Within r²SCAN, Ga4TaZn2 [I4/mmm, #139] is found to have a permittivity at 633 nm (ε1) of 1.9 and a permittivity at 633 nm (ε2) of 10.
AsBi2La4Sb [P2/m, #10] was studied in r2SCAN+rVV10, where its permittivity at 633 nm (ε1) equals 8.3 and its permittivity at 633 nm (ε2) equals 8.4.
CoMo2Rh [Pmmm, #47] was studied in r²SCAN, where its permittivity at 633 nm (ε1) equals -5.8 and its permittivity at 633 nm (ε2) equals 40.
S2SnTe3Y6 [C2/m, #12] was studied in r2SCAN+rVV10, where its permittivity at 633 nm (ε1) equals 2.8 and its permittivity at 633 nm (ε2) equals 8.2.
Within r²SCAN, LaPd4Ga2 [P42/mnm] is found to have a permittivity at 633 nm (ε1) of -6.3 and a permittivity at 633 nm (ε2) of 23.
Within r²SCAN, In4Sr5 [C2/m, #12] is found to have a permittivity at 633 nm (ε1) of -4.5 and a permittivity at 633 nm (ε2) of 13.
Within r²SCAN, BaCd2Ge2 [I4/mmm, #139] is found to have a permittivity at 633 nm (ε1) of 3.4 and a permittivity at 633 nm (ε2) of 19.
Within r2SCAN+rVV10, PdSSe [P3m1, #156] is found to have a permittivity at 633 nm (ε1) of -4.0 and a permittivity at 633 nm (ε2) of 30.
NSc3Se [Cmcm, #63] was studied in r²SCAN, where its permittivity at 633 nm (ε1) equals -0.98 and its permittivity at 633 nm (ε2) equals 11.
Within r²SCAN, Ti2NbBi [P4/mmm] is found to have a permittivity at 633 nm (ε1) of 6.2 and a permittivity at 633 nm (ε2) of 25.
Within r²SCAN, PtSiTa4 [P4/mcc, #124] is found to have a permittivity at 633 nm (ε1) of 7.8 and a permittivity at 633 nm (ε2) of 27.
Within r²SCAN, Al3CoSi2Ti3 [P-62m, #189] is found to have a permittivity at 633 nm (ε1) of 6.1 and a permittivity at 633 nm (ε2) of 21.
Within r²SCAN, GeHf [Pnma, #62] is found to have a permittivity at 633 nm (ε1) of 2.4 and a permittivity at 633 nm (ε2) of 20.
Hf6Rh5Zn [Immm, #71] was studied in r²SCAN, where its permittivity at 633 nm (ε1) equals -4.9 and its permittivity at 633 nm (ε2) equals 11.
TiCu6Zn [C2/m] was studied in r²SCAN, where its permittivity at 633 nm (ε1) equals 3.0 and its permittivity at 633 nm (ε2) equals 31.
Within r²SCAN, AlLaNi4 [Cmmm, #65] is found to have a permittivity at 633 nm (ε1) of -7.2 and a permittivity at 633 nm (ε2) of 19.
Within r²SCAN, AgAu6Ba2Bi [C2/m, #12] is found to have a permittivity at 633 nm (ε1) of -7.6 and a permittivity at 633 nm (ε2) of 19.
Ge4La2Pt3Ti [P-4m2, #115] was studied in r²SCAN, where its permittivity at 633 nm (ε1) equals -0.47 and its permittivity at 633 nm (ε2) equals 20.
Within r²SCAN, Ag4Ca2GaZn3 [P-4m2, #115] is found to have a permittivity at 633 nm (ε1) of -19 and a permittivity at 633 nm (ε2) of 8.9.
Within r²SCAN, Co2Ge2ScY [P-3m1, #164] is found to have a permittivity at 633 nm (ε1) of 1.3 and a permittivity at 633 nm (ε2) of 15.
Bi2Sn5S8 [P-3m1] was studied in r2SCAN+rVV10, where its permittivity at 633 nm (ε1) equals 21 and its permittivity at 633 nm (ε2) equals 20.
HfSe [P-6m2, #187] was studied in r²SCAN, where its permittivity at 633 nm (ε1) equals 9.0 and its permittivity at 633 nm (ε2) equals 20.
Within r²SCAN, LaAu6Al3 [P1] is found to have a permittivity at 633 nm (ε1) of -8.3 and a permittivity at 633 nm (ε2) of 21.
NTiZnZr2 [P4/mmm, #123] was studied in r²SCAN, where its permittivity at 633 nm (ε1) equals 5.1 and its permittivity at 633 nm (ε2) equals 21.
AgAs4Ca2Pd3 [P-4m2, #115] was studied in r²SCAN, where its permittivity at 633 nm (ε1) equals -7.4 and its permittivity at 633 nm (ε2) equals 7.9.
Ni3Pt4V2 [C2/m, #12] was studied in r²SCAN, where its permittivity at 633 nm (ε1) equals -6.0 and its permittivity at 633 nm (ε2) equals 66.
MoRu3V2 [P4/mmm, #123] was studied in r²SCAN, where its permittivity at 633 nm (ε1) equals 4.3 and its permittivity at 633 nm (ε2) equals 42.
Within r²SCAN, CuGaPt [C2/m, #12] is found to have a permittivity at 633 nm (ε1) of -9.7 and a permittivity at 633 nm (ε2) of 12.
Within r²SCAN, In2Mg5Rh2Zn [P4/mbm, #127] is found to have a permittivity at 633 nm (ε1) of -12 and a permittivity at 633 nm (ε2) of 19.
CuPtRuTa [F-43m, #216] was studied in r²SCAN, where its permittivity at 633 nm (ε1) equals 6.7 and its permittivity at 633 nm (ε2) equals 21.
Ca6Ni2Cu [Immm] was studied in r²SCAN, where its permittivity at 633 nm (ε1) equals -7.1 and its permittivity at 633 nm (ε2) equals 10.
AlGa3Ir2Sc2 [Cm, #8] was studied in r²SCAN, where its permittivity at 633 nm (ε1) equals -2.8 and its permittivity at 633 nm (ε2) equals 16.